Simulation summary

Q: What does B3LYP-D3(BJ) saddle energies with OrbMol vibrations in transition-state theory give for BMe2(SC(C)(C)C), 150 °C?
A: The log10 of the selectivity ratio in favor of oxide is 0.59.

Q: What does B3LYP-D3(BJ) saddle energies with OrbMol vibrations in transition-state theory give for SnEt2(NMe2)2, 200 °C?
A: The log10 of the selectivity ratio in favor of oxide is 6.91.

Q: What does B3LYP-D3(BJ) energies with OrbMol vibrations in transition-state theory give for SiMeEt(NCC(F)(F)F)2, 150 °C?
A: The log10 of the selectivity ratio in favor of oxide is 9.20.

Task: estimate the B3LYP-D3(BJ) energies with OrbMol vibrations in transition-state theory result for the SiH3[N(CC(F)(F)F)₂] molecule (200 °C).
Answer: log10 of the selectivity ratio in favor of oxide 1.31

Task: estimate the B3LYP-D3(BJ) saddle energies with OrbMol vibrations in transition-state theory result for N,1,1,1-tetramethylgermanamine (150 °C).
Answer: log10 of the selectivity ratio in favor of oxide 10.7

Q: What does B3LYP-D3(BJ) saddle energies with OrbMol vibrations in transition-state theory give for Ge(iPr)Cl2(N(CCF)C(C)(C)C), 400 °C?
A: The log10 of the selectivity ratio in favor of oxide is 2.31.